Within HSE, interstitial As in diamond cubic Si in Fd-3m (remark: a lower state may be missing; this method missed its lab check on levels) is found to have a spectral width of the emission at room temperature (e⁻ capture, initial q = +1) of 0.24 eV.

Within DD-RSH-CAM, a Sr substitutional on Al in sapphire (Al$_2$O$_3$) (remark: a lower state may be missing; a charge may not be stable; this method missed its lab check on levels) is found to have a spectral width of the emission at room temperature (e⁻ capture, initial q = 0) of 1.03 eV.

A Sc substitutional on C in 4H-SiC (at the 2b Wyckoff position with 4 Si nearest neighbours, average distance 1.88 Å) was studied in DD-RSH-CAM (remark: a lower state may be missing; a charge may not be stable; this method missed its lab check on levels), where its emission bandwidth at room temperature for hole capture by a center of charge -1 equals 0.40 eV.

A Zn substitutional on Al in ScAl$_7$N$_8$ in Cm (chemically ordered alloy, 2a site, 4 N neighbors, mean bond length 1.91 Å) was studied in HSE (remark: not checked against measurements), where its spectral width of the emission at room temperature (e⁻ capture, initial q = 0) equals 0.53 eV.

Ru on Zr's site in ZrO2 in P42/nmc was studied in DD-RSH-CAM, where its emission bandwidth at room temperature for hole capture by a center of charge -1 equals 0.66 eV.

Interstitial Cr in GaAl7N8 in Cm (an ordered alloy) was studied in HSE (remark: a lower state may be missing; this method missed its lab check on levels), where its emission bandwidth at room temperature for hole capture by a center of charge +1 equals 0.59 eV.

A Zr substitutional on Cd in wurtzite CdSe in P6$_3$mc was studied in DD-RSH-CAM, where its emission bandwidth at room temperature for hole capture by a center of charge +1 equals 0.34 eV.

Within HSE, Na on Al's site in zinc-blende AlP in F-43m is found to have a spectral width of the emission at room temperature (e⁻ capture, initial q = -1) of 0.32 eV.

Within DD-RSH-CAM, the W interstitial in B3 AlAs (remark: a lower state may be missing; this method missed its lab check on levels) is found to have an emission bandwidth at room temperature for hole capture by a center of charge 0 of 0.25 eV.

A Sb substitutional on Zn in cubic ZnTe was studied in HSE, where its emission bandwidth at room temperature for hole capture by a center of charge 0 equals 0.36 eV.

A Ta substitutional on Hf in HfZrO$_4$ in P-1 (atomically ordered alloy) was studied in DD-RSH-CAM (remark: this method missed its lab check on levels), where its emission bandwidth at room temperature for hole capture by a center of charge 0 equals 0.68 eV.

Rh on La's site in hexagonal La2O3 in P-3m1 was studied in DD-RSH-CAM, where its spectral width of the emission at room temperature (e⁻ capture, initial q = 0) equals 0.67 eV.

Within HSE, a Ni substitutional on Mg in MgO in Fm-3m (remark: this method missed its lab check on levels) is found to have an emission bandwidth at room temperature for hole capture by a center of charge -1 of 0.79 eV.

Within DD-RSH-CAM, a Na substitutional on Y in YAG (Y$_3$Al$_5$O$_{12}$) in Ia-3d is found to have a spectral width of the emission at room temperature (e⁻ capture, initial q = -1) of 0.82 eV.

Within DD-RSH-CAM, B on W's site in 2H-WSe2 in P63/mmc (remark: this method missed its lab check on levels) is found to have a spectral width of the emission at room temperature (e⁻ capture, initial q = 0) of 0.17 eV.

Within HSE, a Ta substitutional on Zn in sphalerite ZnSe is found to have a spectral width of the emission at room temperature (e⁻ capture, initial q = +2) of 0.30 eV.